Computed values

## MgCdVO4 [Cm]
optB88-vdW results
net magnetic moment μ: 0.14 μB per atom

## CsCl-type CoHf, on the lattice of CoIn
DFT-LDA results
net magnetic moment μ: 0.08 μB per atom

## NaMoIn2F6 [Fm-3m]
HISS results
net magnetic moment μ: 0.30 μB per atom

## Mg₂Co₃As [R3̄m]
DFT-LDA results
net magnetic moment μ: 0.31 μB per atom

## YCo2P2 [I4/mmm]
DFT (PBEsol) results
net magnetic moment μ: 0.24 μB per atom

## CoMoN₂ [P6₃/mmc]
DFT (PBEsol) results
net magnetic moment μ: 0.72 μB per atom

## BaSrFe₂N₆ [Fm3̄m]
HSE06 hybrid DFT results
net magnetic moment μ: 1.19 μB per atom

## Hg₂Mn₂S₃Te [Pm], on the lattice of Pb2Mn2S3Te
r2SCAN meta-GGA results
net magnetic moment μ: 0.00 μB per atom